Simulation summary

CaSr$_{2}$BaS$_{4}$ in P2/m, no. 10 by HSE06 → electronic part of the relative permittivity (ε$_{el}$) 4.32, index of refraction (n) 2.08, Δn 0.004, below-gap reflectance 0.123, α$_{el}$ 27.7 Å³ per formula unit
TiSr$_{2}$O$_{3}$F$_{2}$ in P4/nmm, no. 129 by HSE06 → electronic part of the relative permittivity (ε$_{el}$) 3.21, index of refraction (n) 1.79, Δn 0.113, below-gap reflectance 0.080, α$_{el}$ 11.3 Å³ per formula unit
MgLaON in Pca2$_{1}$, no. 29 by r²SCAN → electronic part of the relative permittivity (ε$_{el}$) 5.25, ε$_{0}$ − ε$_{∞}$ 16.2, index of refraction (n) 2.29, Δn 0.199, below-gap reflectance 0.154, α$_{el}$ 8.80 Å³ per formula unit
FeMgO$_{6}$Si$_{2}$ in C2/c by HSE06 → electronic part of the relative permittivity (ε$_{el}$) 2.85, index of refraction (n) 1.69, Δn 0.011, below-gap reflectance 0.066, α$_{el}$ 10.1 Å³ per formula unit [expt.: FeMgO6Si2 (phase not stated): refractive index 1.7079 (at 589 nm, least principal value)]
SnHfCa$_{2}$N$_{4}$ in P2/m, no. 10 by HSE06 → electronic part of the relative permittivity (ε$_{el}$) 6.72, index of refraction (n) 2.59, Δn 0.275, below-gap reflectance 0.196, α$_{el}$ 16.4 Å³ per formula unit
SeO2 in Cc by r²SCAN and r²SCAN+rVV10 → electronic part of the relative permittivity (ε$_{el}$) 3.51, ε$_{0}$ − ε$_{∞}$ 5.05, index of refraction (n) 1.87, Δn 0.204, below-gap reflectance 0.092, α$_{el}$ 5.04 Å³ per formula unit [expt.: SeO2 (P42/mbc): refractive index 1.76 (at 589 nm), size of the birefringence 0.03 (at 589 nm)]
Ba2PdH4 in Pnma by HSE06 → electronic part of the relative permittivity (ε$_{el}$) 6.09, index of refraction (n) 2.47, Δn 0.082, below-gap reflectance 0.179, α$_{el}$ 17.8 Å³ per formula unit
WSn$_{2}$O$_{5}$ in P2$_{1}$/c, no. 14 by r²SCAN and r²SCAN+rVV10 → electronic part of the relative permittivity (ε$_{el}$) 5.41, ε$_{0}$ − ε$_{∞}$ 17.7, index of refraction (n) 2.33, Δn 0.268, below-gap reflectance 0.159, α$_{el}$ 18.6 Å³ per formula unit
Ta$_{2}$Sn$_{2}$O$_{7}$ in Fd$\bar{3}$m, no. 227 by r²SCAN (remark: has imaginary modes) → electronic part of the relative permittivity (ε$_{el}$) 7.07, index of refraction (n) 2.66, Δn 0.000, below-gap reflectance 0.206, α$_{el}$ 24.0 Å³ per formula unit, frequency of the highest polar LO mode 657 cm⁻¹
PbBAsO5 in P31 by r²SCAN → electronic part of the relative permittivity (ε$_{el}$) 3.70, ε$_{0}$ − ε$_{∞}$ 13.9, index of refraction (n) 1.92, Δn 0.049, below-gap reflectance 0.100, α$_{el}$ 11.6 Å³ per formula unit
RbGdS2 in R-3m by r²SCAN+rVV10 and HSE06 → electronic part of the relative permittivity (ε$_{el}$) 4.39, ε$_{0}$ − ε$_{∞}$ 6.71, index of refraction (n) 2.09, Δn 0.208, below-gap reflectance 0.125, α$_{el}$ 14.0 Å³ per formula unit
V$_{4}$Bi$_{6}$SrO$_{20}$ in P$\bar{1}$, no. 2 by r²SCAN → electronic part of the relative permittivity (ε$_{el}$) 4.95, ε$_{0}$ − ε$_{∞}$ 32.8, index of refraction (n) 2.23, Δn 0.112, below-gap reflectance 0.144, α$_{el}$ 62.7 Å³ per formula unit
AlScTeO$_{6}$ in P$\bar{3}$1c, no. 163 by HSE06 → electronic part of the relative permittivity (ε$_{el}$) 3.62, index of refraction (n) 1.90, Δn 0.056, below-gap reflectance 0.097, α$_{el}$ 10.8 Å³ per formula unit
Sn$_{2}$SrTe$_{3}$ in Immm, no. 71 by r²SCAN and r²SCAN+rVV10 (remark: has imaginary modes) → electronic part of the relative permittivity (ε$_{el}$) 19.5, index of refraction (n) 4.42, Δn 1.257, below-gap reflectance 0.398, α$_{el}$ 41.7 Å³ per formula unit, frequency of the highest polar LO mode 164 cm⁻¹
Pb$_{4}$AgO$_{4}$Cl in P4/n, no. 85 by HSE06 → electronic part of the relative permittivity (ε$_{el}$) 5.05, index of refraction (n) 2.25, Δn 0.034, below-gap reflectance 0.148, α$_{el}$ 28.5 Å³ per formula unit
calcium hexafluoroplatinate(IV) in R$\bar{3}$, no. 148 by HSE06 → electronic part of the relative permittivity (ε$_{el}$) 2.32, index of refraction (n) 1.52, Δn 0.022, below-gap reflectance 0.043, α$_{el}$ 8.57 Å³ per formula unit
layered RhLiO$_{2}$ by r²SCAN → electronic part of the relative permittivity (ε$_{el}$) 6.35, ε$_{0}$ − ε$_{∞}$ 14.9, index of refraction (n) 2.52, Δn 0.734, below-gap reflectance 0.186, α$_{el}$ 5.75 Å³ per formula unit
Pr$_{4}$Na$_{5}$Ge$_{4}$O$_{16}$F in I$\bar{4}$, no. 82 by HSE06 → electronic part of the relative permittivity (ε$_{el}$) 3.06, index of refraction (n) 1.75, Δn 0.022, below-gap reflectance 0.074, α$_{el}$ 40.8 Å³ per formula unit
PdAgO$_{2}$ in P2/m, no. 10 by r²SCAN → electronic part of the relative permittivity (ε$_{el}$) 12.3, ε$_{0}$ − ε$_{∞}$ 5.63, index of refraction (n) 3.50, Δn 0.486, below-gap reflectance 0.309, α$_{el}$ 9.95 Å³ per formula unit
AuAsO$_{4}$ in I$\bar{4}$, no. 82 by HSE06 → electronic part of the relative permittivity (ε$_{el}$) 4.14, index of refraction (n) 2.03, Δn 0.444, below-gap reflectance 0.116, α$_{el}$ 9.94 Å³ per formula unit
RbSb$_{4}$F$_{13}$ in I4/m, no. 87 by r²SCAN and r²SCAN+rVV10 (remark: has imaginary modes) → electronic part of the relative permittivity (ε$_{el}$) 2.65, index of refraction (n) 1.63, Δn 0.038, below-gap reflectance 0.057, α$_{el}$ 24.1 Å³ per formula unit, frequency of the highest polar LO mode 607 cm⁻¹
InLiGeO$_{4}$ in Pnma, no. 62 by HSE06 → electronic part of the relative permittivity (ε$_{el}$) 3.30, index of refraction (n) 1.82, Δn 0.027, below-gap reflectance 0.084, α$_{el}$ 8.47 Å³ per formula unit
Sr2SnSe3 in C2/c by HSE06 → electronic part of the relative permittivity (ε$_{el}$) 7.09, index of refraction (n) 2.66, Δn 0.292, below-gap reflectance 0.206, α$_{el}$ 28.4 Å³ per formula unit
GaAl7O12 in R-3 by HSE06 → electronic part of the relative permittivity (ε$_{el}$) 3.14, index of refraction (n) 1.77, Δn 0.010, below-gap reflectance 0.077, α$_{el}$ 17.2 Å³ per formula unit